DFT results

## monoclinic TlGaSSe (C2/m), uniaxially strained by -3% along [100]
r2SCAN+rVV10 results
energy relative to the unstrained cell: 2.998 meV/atom
uniaxial stress, positive in tension: -1.194 GPa

## orthorhombic Ru2Cu2Co (Immm)
LDA results
net magnetic moment: 0.19 μB per atom

## In5PAs4 (I-4)
r2SCAN results
formation energy: -0.39 eV per atom

## trigonal Rh3Ag2Sb (P-3m1), (0001) biaxial strain, ε = -1.2%
PBEsol results
calculated band gap: 0.00 eV

## V4InZnC2 (P-6m2)
r2SCAN results
resistivity at 300 K: 39.0 μΩ cm

## trigonal Cd4Hg2STe5 (P3m1)
Stillinger-Weber (force field) results
remark: without LO-TO splitting
highest zone-center phonon frequency: 308 cm⁻¹

## orthorhombic Ba2Pd3 (Immm)
rev-vdW-DF2+U results
density of states within about 0.2 eV of the Fermi level: 0.336 states/eV per atom

## Sc2ZnSnN4 (Pm)
r2SCAN results
mean electron effective mass: 0.20 electron masses

## La2AsS (P4/mmm)
PBEsol results
remark: without LO-TO splitting
highest zone-center phonon frequency: 225 cm⁻¹

## hexagonal CaHgO2 (P63/mmc)
vdW-DF2 results
remark: without LO-TO splitting
highest zone-center phonon frequency: 651 cm⁻¹

## orthorhombic HfCu (Cmme)
r2SCAN results
density of states within about 0.4 eV of the Fermi level: 0.505 states/eV per atom

## MgCdZn3Te5 (R3m)
r2SCAN results
hole mass (harmonic mean over directions): 0.306 m_e